Relaxed structures from a DFT study of Zn on Si's site at the Lomer edge dislocation in Si (Fd-3m)

They can include metastable forms and reference structures, such as a clean host or a free molecule. Learned potentials proposed many of the starting structures, and made any amorphous part.

The defect in the dipole's cell (Si559Zn), relaxed in r2SCAN:
560
Lattice="19.118 -19.3038 -1.9265 19.1181 19.3038 1.9234 0 0 15.3992" pbc="T T T"
Si 19.2 -17.253 -0.003
Si 21.216 -15.869 -0.004
Si 17.392 -15.845 -0.004
Si 23.478 -11.755 0.014
Si 15.919 -11.672 -0.01
Si 19.643 -11.746 -0.001
Si 12.145 -11.549 -0.005
Si 21.578 -10.364 -0.003
Si 25.445 -10.372 0
Si 10.209 -10.288 -0.001
Si 14.079 -10.282 -0.006
Si 17.819 -10.297 -0.022
Si 8.278 -6.473 -0.001
Si 12.123 -6.468 -0.002
Si 15.844 -6.297 -0.005
Si 19.486 -6.184 0.001
Si 23.364 -6.174 -0.007
Si 27.338 -6.036 -0.002
Si 31.27 -6.035 -0.002
Si 10.199 -5.238 -0.002
Si 6.492 -5.025 -0.001
Si 13.909 -5.019 -0.004
Si 17.587 -4.779 0.025
Si 21.364 -4.803 0.025
Si 25.267 -4.749 -0.001
Si 33.333 -4.741 -0.002
Si 29.304 -4.574 -0.001
Si 9.002 -1.246 -0.002
Si 11.383 -1.242 -0.001
Si 5.41 -0.767 -0.001
Si 14.965 -0.755 -0.002
Si 1.54 -0.712 -0.001
Si 18.839 -0.707 0.002
Si 22.713 -0.671 0
Si 35.904 -0.669 -0.004
Si 26.662 -0.545 -0.001
Si 31.962 -0.547 -0.003
Si 18.849 -18.596 1.922
Si 17.585 -14.491 1.922
Si 21.398 -14.502 1.924
Si 23.405 -13.151 1.931
Si 19.535 -13.111 1.921
Si 15.84 -12.989 1.917
Si 10.2 -9.009 1.925
Si 14.061 -9.002 1.922
Si 17.802 -8.968 1.911
Si 21.539 -8.95 1.912
Si 25.441 -8.933 1.923
Si 29.307 -8.925 1.924
Si 8.266 -7.747 1.924
Si 12.134 -7.744 1.922
Si 15.908 -7.615 1.916
Si 23.46 -7.568 1.923
Si 19.632 -7.52 1.925
Si 27.368 -7.483 1.924
Si 10.195 -3.992 1.923
Si 6.583 -3.724 1.924
Si 13.807 -3.715 1.921
Si 17.362 -3.429 1.932
Si 21.215 -3.424 1.931
Si 25.155 -3.343 1.923
Si 33.461 -3.343 1.922
Si 29.309 -3.111 1.923
Si 8.505 -2.48 1.923
Si 11.882 -2.476 1.923
Si 4.986 -2.101 1.924
Si 15.387 -2.072 1.934
Si 19.194 -2.045 1.931
Si 23.057 -2.01 1.933
Si 35.568 -2.022 1.921
Si 27.053 -1.896 1.923
Si 31.565 -1.896 1.922
Si 7.938 1.894 1.924
Si 12.441 1.901 1.924
Si 3.938 2.018 1.924
Si 16.445 2.026 1.925
Si 20.306 2.055 1.926
Si 24.106 2.097 1.925
Si 34.524 2.097 1.92
Si 27.631 2.48 1.921
Si 31.007 2.479 1.92
Si 10.19 3.115 1.925
Si 6.044 3.341 1.925
Si 14.339 3.346 1.925
Si 18.29 3.439 1.926
Si 22.121 3.46 1.927
Si 25.708 3.721 1.923
Si 32.931 3.724 1.918
Si 29.321 3.996 1.92
Si 8.255 7.485 1.926
Si 12.128 7.486 1.925
Si 16.036 7.572 1.925
Si 19.881 7.563 1.925
Si 23.618 7.623 1.924
Si 27.389 7.749 1.923
Si 10.191 8.928 1.926
Si 14.056 8.936 1.925
Si 17.956 8.956 1.925
Si 21.727 8.984 1.924
Si 25.464 9.01 1.924
Si 23.683 12.992 1.923
Si 16.109 13.136 1.924
Si 19.976 13.107 1.924
Si 18.111 14.495 1.923
Si 21.929 14.485 1.923
Si 19.2 -17.254 3.847
Si 21.216 -15.871 3.847
Si 17.392 -15.846 3.846
Si 15.902 -11.677 3.841
Si 19.631 -11.739 3.843
Si 23.466 -11.734 3.847
Si 12.133 -11.553 3.847
Si 25.444 -10.367 3.849
Si 10.199 -10.292 3.849
Si 14.059 -10.29 3.844
Si 17.79 -10.312 3.833
Si 21.551 -10.339 3.841
Si 8.275 -6.473 3.849
Si 12.119 -6.469 3.847
Si 15.83 -6.303 3.843
Si 23.39 -6.165 3.849
Si 27.345 -6.034 3.849
Si 31.272 -6.035 3.848
Si 10.196 -5.238 3.848
Si 6.491 -5.025 3.849
Si 13.902 -5.018 3.845
Si 17.58 -4.802 3.844
Si 33.335 -4.741 3.847
Si 29.308 -4.572 3.849
Si 9.001 -1.247 3.848
Si 11.382 -1.242 3.848
Si 5.411 -0.768 3.849
Si 1.54 -0.713 3.849
Si 35.904 -0.67 3.845
Si 26.665 -0.543 3.849
Si 31.962 -0.546 3.846
Si 7.545 0.543 3.849
Si 3.604 0.665 3.849
Si 34.097 0.764 3.845
Si 28.126 1.245 3.846
Si 30.508 1.245 3.846
Si 10.19 4.576 3.85
Si 25.613 5.021 3.849
Si 33.027 5.027 3.841
Si 29.322 5.242 3.845
Si 27.4 6.473 3.848
Si 31.247 6.478 3.844
Si 17.955 10.347 3.85
Si 21.725 10.319 3.849
Si 25.46 10.294 3.849
Si 14.055 10.371 3.85
Si 16.036 11.733 3.849
Si 19.879 11.74 3.849
Si 23.615 11.68 3.848
Si 12.127 11.821 3.85
Si 22.118 15.842 3.848
Si 18.291 15.866 3.848
Si 20.308 17.248 3.847
Si 19.529 -6.191 3.855
Si 21.391 -4.798 3.855
Si 25.282 -4.738 3.85
Si 14.958 -0.747 3.854
Si 18.842 -0.702 3.852
Si 22.721 -0.659 3.855
Si 12.829 0.556 3.852
Si 16.778 0.675 3.852
Si 20.656 0.716 3.853
Si 24.534 0.77 3.854
Si 6.175 4.73 3.856
Si 14.215 4.744 3.85
Si 18.111 4.81 3.85
Si 21.929 4.816 3.851
Si 8.23 6.037 3.851
Si 12.153 6.038 3.85
Si 16.108 6.169 3.85
Si 19.977 6.196 3.85
Si 23.686 6.309 3.85
Si 18.849 -18.598 5.771
Si 17.583 -14.488 5.769
Si 21.395 -14.498 5.77
Si 19.533 -13.106 5.769
Si 23.394 -13.134 5.773
Si 15.831 -12.993 5.765
Si 10.198 -9.01 5.773
Si 14.056 -9.005 5.769
Si 17.789 -8.98 5.761
Si 21.548 -8.955 5.773
Si 25.443 -8.933 5.775
Si 29.307 -8.925 5.774
Si 8.265 -7.748 5.774
Si 12.131 -7.744 5.771
Si 15.901 -7.616 5.767
Si 19.63 -7.552 5.768
Si 23.464 -7.566 5.775
Si 27.37 -7.482 5.775
Si 10.194 -3.992 5.772
Si 6.582 -3.725 5.773
Si 13.803 -3.717 5.77
Si 17.379 -3.451 5.768
Si 21.211 -3.431 5.778
Si 25.159 -3.34 5.776
Si 33.461 -3.344 5.772
Si 29.311 -3.111 5.774
Si 8.504 -2.48 5.772
Si 11.881 -2.475 5.772
Si 4.986 -2.101 5.774
Si 15.395 -2.086 5.771
Si 19.195 -2.046 5.777
Si 23.055 -2.015 5.778
Si 35.568 -2.023 5.77
Si 27.056 -1.893 5.775
Si 31.566 -1.896 5.772
Si 7.94 1.891 5.776
Si 12.436 1.906 5.774
Si 3.939 2.017 5.775
Si 16.446 2.028 5.775
Si 20.306 2.057 5.777
Si 24.105 2.098 5.779
Si 34.523 2.097 5.77
Si 27.63 2.479 5.772
Si 31.006 2.479 5.77
Si 10.188 3.116 5.775
Si 6.047 3.336 5.778
Si 14.338 3.347 5.775
Si 18.289 3.441 5.776
Si 22.121 3.461 5.778
Si 25.708 3.721 5.778
Si 32.93 3.723 5.767
Si 29.32 3.996 5.771
Si 8.253 7.486 5.775
Si 12.127 7.486 5.775
Si 16.035 7.572 5.775
Si 19.879 7.563 5.775
Si 23.614 7.622 5.775
Si 27.384 7.747 5.773
Si 10.19 8.929 5.775
Si 14.054 8.936 5.775
Si 17.954 8.956 5.775
Si 21.725 8.983 5.774
Si 25.459 9.009 5.774
Si 23.681 12.992 5.773
Si 16.109 13.136 5.774
Si 19.976 13.107 5.773
Si 18.111 14.495 5.773
Si 21.928 14.485 5.773
Si 19.2 -17.255 7.694
Si 21.217 -15.872 7.693
Si 17.391 -15.847 7.692
Si 15.899 -11.68 7.688
Si 19.63 -11.74 7.694
Si 23.464 -11.733 7.699
Si 12.132 -11.553 7.695
Si 25.443 -10.367 7.701
Si 10.199 -10.291 7.698
Si 14.057 -10.29 7.694
Si 17.786 -10.317 7.685
Si 21.548 -10.339 7.705
Si 8.274 -6.472 7.698
Si 12.117 -6.468 7.696
Si 15.827 -6.303 7.692
Si 19.523 -6.193 7.681
Si 23.388 -6.167 7.704
Si 27.344 -6.035 7.701
Si 31.271 -6.035 7.699
Si 10.195 -5.237 7.698
Si 6.49 -5.025 7.699
Si 13.9 -5.017 7.696
Si 17.577 -4.802 7.693
Si 21.388 -4.802 7.704
Si 25.281 -4.739 7.701
Si 33.334 -4.741 7.698
Si 29.307 -4.572 7.699
Si 9.001 -1.249 7.698
Si 11.381 -1.242 7.697
Si 5.411 -0.769 7.699
Si 1.54 -0.714 7.698
Si 14.957 -0.747 7.689
Si 18.84 -0.706 7.7
Si 22.713 -0.669 7.703
Si 35.903 -0.67 7.695
Si 26.662 -0.545 7.701
Si 31.961 -0.547 7.697
Si 7.547 0.539 7.699
Si 12.829 0.556 7.694
Si 3.604 0.663 7.698
Si 16.777 0.674 7.699
Si 20.655 0.713 7.703
Si 24.528 0.763 7.706
Si 34.096 0.763 7.695
Si 28.123 1.245 7.698
Si 30.506 1.244 7.695
Si 10.189 4.576 7.7
Si 6.167 4.74 7.699
Si 14.214 4.744 7.7
Si 18.11 4.81 7.701
Si 21.928 4.817 7.702
Si 25.611 5.023 7.702
Si 33.022 5.024 7.691
Si 29.318 5.24 7.697
Si 8.227 6.038 7.7
Si 12.151 6.039 7.7
Si 16.107 6.17 7.7
Si 19.976 6.196 7.701
Si 23.683 6.309 7.7
Si 27.396 6.472 7.699
Si 31.24 6.474 7.694
Si 17.954 10.347 7.7
Si 21.724 10.319 7.699
Si 25.458 10.294 7.698
Si 14.055 10.371 7.7
Si 16.036 11.734 7.699
Si 19.878 11.74 7.699
Si 23.614 11.68 7.698
Si 12.127 11.821 7.7
Si 22.117 15.841 7.697
Si 18.291 15.865 7.698
Si 20.308 17.247 7.697
Si 18.849 -18.596 9.621
Si 17.584 -14.493 9.616
Si 21.398 -14.503 9.617
Si 19.534 -13.114 9.616
Si 23.403 -13.148 9.616
Si 15.832 -12.999 9.609
Si 10.199 -9.009 9.621
Si 14.057 -9.003 9.616
Si 17.791 -8.978 9.604
Si 21.534 -8.952 9.635
Si 25.438 -8.933 9.627
Si 29.306 -8.925 9.624
Si 8.265 -7.747 9.624
Si 12.132 -7.743 9.622
Si 15.904 -7.614 9.619
Si 23.455 -7.57 9.63
Si 19.621 -7.53 9.609
Si 27.366 -7.483 9.626
Si 10.193 -3.993 9.623
Si 6.582 -3.725 9.624
Si 13.803 -3.714 9.62
Si 17.353 -3.427 9.603
Si 21.198 -3.445 9.637
Si 25.15 -3.347 9.63
Si 33.46 -3.344 9.622
Si 29.307 -3.113 9.625
Si 8.504 -2.48 9.623
Si 11.878 -2.475 9.622
Si 4.986 -2.101 9.624
Si 15.382 -2.07 9.61
Si 19.191 -2.049 9.627
Si 23.046 -2.024 9.632
Si 35.567 -2.023 9.621
Si 27.05 -1.898 9.627
Si 31.563 -1.896 9.623
Si 7.94 1.891 9.621
Si 12.442 1.901 9.623
Si 3.939 2.017 9.621
Si 16.445 2.026 9.625
Si 20.305 2.055 9.627
Si 24.103 2.097 9.629
Si 34.523 2.096 9.618
Si 27.629 2.48 9.624
Si 31.004 2.477 9.62
Si 10.19 3.114 9.624
Si 6.046 3.337 9.62
Si 14.339 3.346 9.625
Si 18.288 3.439 9.626
Si 22.118 3.46 9.627
Si 25.705 3.72 9.626
Si 32.927 3.72 9.615
Si 29.319 3.995 9.623
Si 8.252 7.486 9.626
Si 12.126 7.486 9.625
Si 16.035 7.572 9.625
Si 19.879 7.564 9.625
Si 23.614 7.623 9.625
Si 27.384 7.748 9.623
Si 10.189 8.929 9.626
Si 14.054 8.936 9.625
Si 17.954 8.957 9.625
Si 21.724 8.984 9.624
Si 25.459 9.009 9.623
Si 23.681 12.992 9.623
Si 16.109 13.136 9.624
Si 19.975 13.107 9.623
Si 18.111 14.495 9.623
Si 21.927 14.485 9.623
Si 19.2 -17.253 11.545
Si 21.216 -15.869 11.545
Si 17.391 -15.845 11.544
Si 23.471 -11.75 11.535
Si 15.903 -11.688 11.532
Si 19.641 -11.749 11.537
Si 12.142 -11.549 11.546
Si 10.207 -10.288 11.548
Si 14.075 -10.283 11.544
Si 17.799 -10.321 11.526
Si 8.275 -6.473 11.549
Si 12.118 -6.469 11.546
Si 15.83 -6.296 11.539
Si 19.442 -6.203 11.529
Si 31.268 -6.035 11.549
Si 10.195 -5.237 11.549
Si 6.491 -5.025 11.549
Si 13.899 -5.015 11.545
Si 17.571 -4.772 11.515
Si 33.332 -4.741 11.547
Si 29.301 -4.575 11.549
Si 9.001 -1.246 11.547
Si 11.382 -1.242 11.548
Si 5.41 -0.767 11.548
Si 14.965 -0.755 11.548
Si 1.54 -0.712 11.548
Si 35.903 -0.67 11.545
Si 31.961 -0.547 11.547
Si 7.545 0.544 11.548
Si 12.834 0.552 11.549
Si 3.603 0.666 11.548
Si 16.778 0.673 11.55
Si 34.096 0.764 11.544
Si 28.124 1.244 11.548
Si 30.507 1.245 11.546
Si 10.19 4.575 11.549
Si 6.173 4.732 11.543
Si 14.215 4.743 11.55
Si 25.613 5.023 11.55
Si 33.021 5.02 11.54
Si 29.321 5.243 11.547
Si 8.229 6.037 11.549
Si 12.153 6.038 11.55
Si 23.684 6.31 11.55
Si 27.399 6.474 11.548
Si 31.245 6.478 11.545
Si 17.954 10.347 11.55
Si 21.724 10.32 11.549
Si 25.459 10.294 11.548
Si 14.054 10.371 11.55
Si 16.035 11.734 11.549
Si 19.878 11.74 11.549
Si 23.614 11.68 11.548
Si 22.117 15.841 11.548
Si 18.29 15.866 11.548
Si 20.308 17.248 11.547
Si 21.568 -10.359 11.556
Si 25.441 -10.37 11.551
Si 23.359 -6.182 11.565
Si 27.335 -6.038 11.552
Si 21.346 -4.831 11.56
Si 25.261 -4.752 11.555
Si 18.838 -0.708 11.552
Si 22.711 -0.672 11.554
Si 26.661 -0.545 11.551
Si 20.652 0.71 11.552
Si 24.526 0.761 11.553
Si 18.11 4.809 11.55
Si 21.929 4.817 11.551
Si 16.108 6.169 11.55
Si 19.976 6.196 11.55
Si 12.126 11.821 11.55
Si 17.81 -9.003 13.433
Si 18.849 -18.595 13.471
Si 17.587 -14.491 13.469
Si 21.397 -14.499 13.471
Si 19.534 -13.107 13.469
Si 23.397 -13.138 13.472
Si 15.842 -12.987 13.466
Si 10.213 -9.009 13.473
Si 14.09 -8.999 13.468
Si 21.507 -9.008 13.48
Si 25.435 -8.933 13.477
Si 29.308 -8.925 13.474
Si 8.275 -7.747 13.474
Si 12.155 -7.741 13.472
Si 15.962 -7.602 13.465
Si 23.426 -7.601 13.481
Zn 19.693 -7.485 13.48
Si 27.367 -7.487 13.475
Si 10.194 -3.992 13.473
Si 6.584 -3.723 13.474
Si 13.803 -3.717 13.472
Si 17.372 -3.458 13.472
Si 21.185 -3.454 13.482
Si 25.146 -3.347 13.475
Si 33.46 -3.343 13.472
Si 29.305 -3.113 13.473
Si 8.505 -2.478 13.473
Si 11.881 -2.474 13.473
Si 4.986 -2.1 13.474
Si 15.396 -2.087 13.472
Si 19.185 -2.05 13.478
Si 23.035 -2.032 13.477
Si 35.567 -2.022 13.47
Si 27.046 -1.899 13.474
Si 31.563 -1.897 13.472
Si 7.938 1.894 13.473
Si 12.441 1.901 13.474
Si 3.938 2.019 13.473
Si 16.446 2.025 13.475
Si 20.306 2.055 13.476
Si 24.105 2.098 13.476
Si 34.523 2.096 13.469
Si 27.631 2.48 13.472
Si 31.007 2.479 13.471
Si 10.19 3.114 13.474
Si 6.044 3.341 13.473
Si 14.34 3.346 13.475
Si 18.289 3.439 13.476
Si 22.119 3.46 13.476
Si 25.707 3.721 13.474
Si 32.93 3.723 13.468
Si 29.321 3.996 13.471
Si 8.252 7.486 13.475
Si 12.127 7.486 13.475
Si 16.036 7.571 13.475
Si 19.88 7.563 13.475
Si 23.617 7.623 13.474
Si 27.388 7.75 13.472
Si 10.19 8.928 13.475
Si 14.055 8.935 13.475
Si 17.955 8.956 13.475
Si 21.726 8.983 13.474
Si 25.463 9.01 13.473
Si 23.682 12.992 13.473
Si 16.108 13.136 13.474
Si 19.976 13.107 13.473
Si 18.11 14.495 13.473
Si 21.928 14.485 13.473
Si 7.545 0.543 15.398
Si 12.835 0.552 15.398
Si 3.603 0.666 15.398
Si 16.779 0.673 15.4
Si 20.654 0.711 15.401
Si 24.526 0.762 15.399
Si 34.097 0.764 15.394
Si 28.125 1.243 15.396
Si 30.507 1.244 15.396
Si 10.19 4.576 15.399
Si 6.168 4.738 15.398
Si 14.215 4.743 15.4
Si 18.111 4.809 15.4
Si 21.93 4.816 15.4
Si 25.615 5.023 15.398
Si 33.029 5.027 15.393
Si 29.324 5.243 15.395
Si 8.228 6.038 15.4
Si 12.153 6.038 15.4
Si 16.109 6.169 15.4
Si 19.978 6.196 15.4
Si 23.687 6.31 15.399
Si 27.402 6.474 15.397
Si 31.25 6.479 15.394
Si 17.957 10.347 15.399
Si 21.728 10.319 15.399
Si 25.466 10.294 15.398
Si 14.056 10.371 15.399
Si 16.037 11.733 15.399
Si 19.881 11.74 15.398
Si 23.619 11.68 15.398
Si 12.128 11.82 15.4
Si 22.118 15.842 15.398
Si 18.29 15.866 15.398
Si 20.308 17.248 15.397
